First-principles data

crystal & symmetry & theory & result \\
\hline
BaLaNSe & Pca2_1, No. 29 & MACE-MPA-0 (machine-learned potential) & lowest optical phonon at the zone centre (negative if imaginary) 44.26 cm⁻¹ \\
Pb2OF2 & P4_2/nmc, No. 137 & r2SCAN & calculated band gap 3.20 eV \\
sulfur dioxide & Aea2, No. 41 & B1WC & calculated smallest direct gap 5.007 eV \\
Li2Ba2AsBi & Ama2, No. 40 & PBEsol & mean electron mass 0.33 electron masses \\